Simulation summary

the aqueous cleavage of the Si-Si bond of SiH2(OH)-SiH3 (a cluster model of silicon) by water (helped by H3PO4), 3 further explicit waters, etchant at 1 mol/L, an alternative to the lowest path found, associative path by LC-ωPBE-D3(BJ)/SMD//B3LYP-D4 (remark: this method missed its lab check) → ΔG‡(25 °C, largest rise from reactants or any earlier minimum) 136.2 kJ mol⁻¹
the aqueous cleavage of the Si-O bond of Si-OH at a corner of the cube Si8O12, whose other corners bear H (a cluster model of SiO2) by H3PO4, 3 further explicit waters, etchant at 1 mol/L, an alternative to the lowest path found, associative path by ωB97M-V/SMD//B3LYP-D4 (remark: this method missed its lab check) → ΔG‡(25 °C, largest rise from reactants or any earlier minimum) 81.3 kJ mol⁻¹
Si-Si bond oxidation of SiH3-SiH3 (silicon cluster model) by Cl2 in aqueous solution, extra explicit H2O: 3, etchant: 1 mol/L, mechanism: one-step oxidation by LC-ωPBE-D3(BJ)/SMD//B3LYP-D4 (remark: this method missed its lab check) → ΔG‡(25 °C, largest rise from reactants or any earlier minimum) 109.9 kJ mol⁻¹, per-bond log10 TST rate (rate in s⁻¹) for 1 M etchant at T = 25 °C -6.5
Si-N bond cleavage in Si(OH)F2-NHSiH3 (silicon nitride cluster model) by HO2⁻ in water, O-O bond of HO2⁻ retained, 3 extra explicit H2O, [etchant] = 1 M, associative pathway by r2SCAN-D4/SMD//B3LYP-D4 (remark: this method missed its lab check; a deeper minimum may come first, from which it would be higher; ωB97M-V's Si-N barriers are far below those from measured etch rates) → ΔG‡(25 °C, largest rise from reactants or any earlier minimum) 39.3 kJ mol⁻¹, per-bond log10 TST rate (rate in s⁻¹) for 1 M etchant at T = 25 °C 5.9
the aqueous cleavage of the Si-Si bond of SiH(SiH3)2-SiH3 (a cluster model of silicon) by water, no further explicit waters, etchant at 1 mol/L, direct path with no adduct by DLPNO-CCSD(T)/CBS//B3LYP-D4 plus ωB97M-V/SMD solvation (remark: this method missed its lab check) → ΔG‡(25 °C, largest rise from reactants or any earlier minimum) 194.2 kJ mol⁻¹, common logarithm of the transition-state theory (TST) rate per bond per second in pure water at 25 °C -21.2
cleavage of the Si–O bond in the Ti silicate model cluster SiF3-OTi(OH)3 by aqueous HF2⁻, 3 additional explicit water molecules, 1 M etchant, associative pathway, not the lowest path found by LC-ωPBE-D3(BJ)/SMD//B3LYP-D4 (remark: this method missed its lab check; the metal has fewer neighbors than in many solids, so may react far more easily than its film; the metal may hold too few waters; forms with a further bridge, which can be much lower, were left out) → ΔG‡(25 °C, largest rise from reactants or any earlier minimum) 66.0 kJ mol⁻¹
Ge-Ge bond cleavage by F⁻ in the germanium cluster model Ge(GeH3)(OH)2-GeH3 in water, 4 extra explicit H2O, [etchant] = 1 M, associative pathway by LC-ωPBE-D3(BJ)/SMD//B3LYP-D4 (remark: this method missed its lab check; ωB97M-V's barriers for Ge and SiGe are far above those from measured etch rates) → ΔG‡(25 °C, largest rise from reactants or any earlier minimum) 125.2 kJ mol⁻¹, per-bond log10 TST rate (rate in s⁻¹) for 1 M etchant at T = 25 °C -9.1
H3PO4-mediated Si–O bond cleavage of SiF3-OH in water, 3 extra explicit H2O, [etchant] = 1 M, associative pathway by PBE0-D3(BJ)/SMD//B3LYP-D4 (remark: this method missed its lab check; rough, as its top isn't a saddle) → ΔG‡(25 °C, largest rise from reactants or any earlier minimum) 40.7 kJ mol⁻¹, per-bond log10 TST rate (rate in s⁻¹) for 1 M etchant at T = 25 °C 5.7
HF-induced Si–Si bond scission in the silicon model cluster Si(OH)3–SiH2F in the aqueous phase, 3 additional explicit water molecules, 1 M etchant, associative pathway, not the lowest path found by PBE0-D3(BJ)/SMD//B3LYP-D4 (remark: this method missed its lab check) → ΔG‡(25 °C, largest rise from reactants or any earlier minimum) 79.1 kJ mol⁻¹
the aqueous oxidation of the In-As bond of In(OH)2(H2O)-AsH2 (a cluster model of InAs) by Cl2, 3 further explicit waters, etchant at 1 mol/L, an alternative to the lowest path found, multistep oxidation by ωB97M-V/C-PCM//B3LYP-D4 (remark: this method missed its lab check; rough, as a constrained structure stands in for a saddle; the metal has fewer neighbors than in many solids, so may react far more easily than its film; the metal may hold too few waters; ωB97M-V's barriers on metals are below measured ones) → ΔG‡(25 °C, largest rise from reactants or any earlier minimum) 17.7 kJ mol⁻¹
H3O⁺-assisted hydrolysis of Al(OH)2(H2O)–AsH2 (a cluster mimicking AlAs) at the Al–As bond in water, microsolvated with 3 more H2O, 1 mol/L etchant, alternative to the lowest pathway located, hydrolysis by ωB97M-V/C-PCM//B3LYP-D4 (remark: this method missed its lab check; the metal has fewer neighbors than in many solids, so may react far more easily than its film; the metal may hold too few waters; ωB97M-V's barriers on metals are below measured ones) → ΔG‡(25 °C, largest rise from reactants or any earlier minimum) 55.5 kJ mol⁻¹
the aqueous cleavage of the W-O bond of WO2(OH)-OWO2OH (a cluster model of WO3) by water (helped by NH3), 3 further explicit waters, etchant at 1 mol/L, hydrolysis by ωB97M-V/C-PCM//B3LYP-D4 (remark: this method missed its lab check; the vibrations don't confirm a saddle; the metal has fewer neighbors than in many solids, so may react far more easily than its film; the metal may hold too few waters; ωB97M-V's barriers on metals are below measured ones; forms with a further bridge, which can be much lower, were left out) → ΔG‡(25 °C, largest rise from reactants or any earlier minimum) 41.3 kJ mol⁻¹, per-bond log10 TST rate (rate in s⁻¹) for 1 M etchant at T = 25 °C 5.6
the aqueous cleavage of the Si-Si bond of SiF3-SiH3 (a cluster model of silicon) by water (helped by NH3), 3 further explicit waters, etchant at 1 mol/L, an alternative to the lowest path found, associative path by PBE0-D3(BJ)/SMD//B3LYP-D4 (remark: this method missed its lab check) → ΔG‡(25 °C, largest rise from reactants or any earlier minimum) 73.9 kJ mol⁻¹
aqueous cleavage of the Si-O bond of Si(OH)3-OAl(OH)3⁻ (a cluster model of a silicate of Al) by F⁻, 3 additional explicit water molecules, 1 M etchant, associative pathway, not the lowest path found by r2SCAN-D4/SMD//B3LYP-D4 (remark: this method missed its lab check; continuum solvation is poor at so high a charge; the metal has fewer neighbors than in many solids, so may react far more easily than its film; the metal may hold too few waters; forms with a further bridge, which can be much lower, were left out) → ΔG‡(25 °C, largest rise from reactants or any earlier minimum) 86.1 kJ mol⁻¹
HF-induced cleavage of the In-O bond in the In(OH)2(H2O)-OZn(OH)(H2O)2 cluster model of an In, Ga, Zn or Sn oxide (e.g. IGZO or ITO), in aqueous solution, 3 additional explicit waters, etchant concentration 1 mol/L, via initial coordination of the entering group to the metal by ωB97M-V/C-PCM//B3LYP-D4 (remark: this method missed its lab check; the metal has fewer neighbors than in many solids, so may react far more easily than its film; the metal may hold too few waters; ωB97M-V's barriers on metals are below measured ones; forms with a further bridge, which can be much lower, were left out) → ΔG‡(25 °C, largest rise from reactants or any earlier minimum) 26.8 kJ mol⁻¹, per-bond log10 TST rate (rate in s⁻¹) for 1 M etchant at T = 25 °C 8.1
Ge–H bond of the SiGe model cluster GeH2(SiH3)–H oxidized by aqueous H2O2 in the presence of HF, 3 extra explicit H2O, preassociated etchant at 1 mol/L, concerted oxidation by r2SCAN-D4/SMD//B3LYP-D4 (remark: this method missed its lab check; B3LYP-D4 and ωB97M-V disagree, so the saddle may be misplaced; ωB97M-V's barriers for Ge and SiGe are far above those from measured etch rates) → ΔG‡(25 °C, largest rise from reactants or any earlier minimum) 84.4 kJ mol⁻¹, log10 of the Eyring rate constant per bond (s⁻¹) at 25 °C and 1 M preassociated etchant -2.0
bond-breaking attack of HF with H3O⁺ on the Si–Si bond of the Si model cluster SiHF2-SiH3 in water, 3 more waters included explicitly, 1 mol dm⁻³ etchant with its components already associated, proceeds associatively by LC-ωPBE-D3(BJ)/SMD//B3LYP-D4 (remark: this method missed its lab check) → ΔG‡(25 °C, largest rise from reactants or any earlier minimum) 130.4 kJ mol⁻¹, log10 of the Eyring rate constant per bond (s⁻¹) at 25 °C and 1 M preassociated etchant -10.1
neutral Zn–Se bond hydrolysis in Zn(OH)(H2O)2–SeH (ZnSe cluster model) in water, hydrolysis pathway, in pure water, 3 extra water molecules treated explicitly by ωB97M-V/C-PCM//B3LYP-D4 (remark: this method missed its lab check; the metal has fewer neighbors than in many solids, so may react far more easily than its film; the metal may hold too few waters; ωB97M-V's barriers on metals are below measured ones) → ΔG‡(25 °C, largest rise from reactants or any earlier minimum) 60.4 kJ mol⁻¹, common logarithm of the transition-state theory (TST) rate per bond per second in pure water at 25 °C 2.2
aqueous cleavage of the Si-N bond of SiCl(OH)2-NHSiH3 (a cluster model of nitride with leftover Cl) by OH⁻ with N(CH3)4⁺, 3 more waters included explicitly, 1 mol dm⁻³ etchant with its components already associated, proceeds associatively by r2SCAN-D4/SMD//B3LYP-D4 (remark: this method missed its lab check; ωB97M-V's Si-N barriers are far below those from measured etch rates) → ΔG‡(25 °C, largest rise from reactants or any earlier minimum) 63.8 kJ mol⁻¹, log10 of the Eyring rate constant per bond (s⁻¹) at 25 °C and 1 M preassociated etchant 1.6
the aqueous cleavage of the Si-N bond of SiF2-NH in the ring SiF2NH(SiH2NH)3 (a cluster model of silicon nitride) by HF2⁻, 3 further explicit waters, etchant at 1 mol/L, associative path by LC-ωPBE-D3(BJ)/SMD//B3LYP-D4 (remark: this method missed its lab check; ωB97M-V's Si-N barriers are far below those from measured etch rates) → ΔG‡(25 °C, largest rise from reactants or any earlier minimum) 37.2 kJ mol⁻¹, per-bond log10 TST rate (rate in s⁻¹) for 1 M etchant at T = 25 °C 6.3
aqueous-phase rupture of the Si–O linkage in Si(OSiH3)(OH)F-OSiH3, a cluster mimicking SiO2, by a pair of HF molecules, 3 additional explicit water molecules, 1 M preassociated etchant, alternative associative pathway, not the lowest path found by PBE0-D3(BJ)/SMD//B3LYP-D4 (remark: this method missed its lab check) → ΔG‡(25 °C, largest rise from reactants or any earlier minimum) 53.2 kJ mol⁻¹
aqueous cleavage of the Ge-Ge bond of Ge(OGeH3)(GeH3)2-GeH3 (a cluster model of germanium under its native oxide) by F⁻, with 3 extra water molecules treated explicitly, 1 mol L⁻¹ etchant, direct pathway involving no adduct by r2SCAN-D4/SMD//B3LYP-D4 (remark: this method missed its lab check; ωB97M-V's barriers for Ge and SiGe are far above those from measured etch rates) → ΔG‡(25 °C, largest rise from reactants or any earlier minimum) 121.5 kJ mol⁻¹, per-bond log10 TST rate (rate in s⁻¹) for 1 M etchant at T = 25 °C -8.5
Si-N bond cleavage in SiF3-N(SiH3)2 (silicon nitride cluster model) by the O end of NH2OH in aqueous solution, 3 extra explicit H2O, [etchant] = 1 M, associative pathway by LC-ωPBE-D3(BJ)/SMD//B3LYP-D4 (remark: this method missed its lab check; ωB97M-V's Si-N barriers are far below those from measured etch rates) → ΔG‡ at 25 °C (maximum rise in G from the reactants or any prior on- or off-path minimum) 65.5 kJ mol⁻¹, per-bond log10 TST rate (rate in s⁻¹) for 1 M etchant at T = 25 °C 1.3
the aqueous oxidation of the Ga-P bond of Ga(OH)2(H2O)-PH2 (a cluster model of GaP) by HO2⁻, 3 further explicit waters, etchant at 1 mol/L, an alternative to the lowest path found, multistep oxidation by ωB97M-V/SMD//B3LYP-D4 (remark: this method missed its lab check; probably too high, as this functional overestimates saddles with a long O-O bond; the metal has fewer neighbors than in many solids, so may react far more easily than its film; the metal may hold too few waters; ωB97M-V's barriers on metals are below measured ones) → ΔG‡(25 °C, largest rise from reactants or any earlier minimum) 119.6 kJ mol⁻¹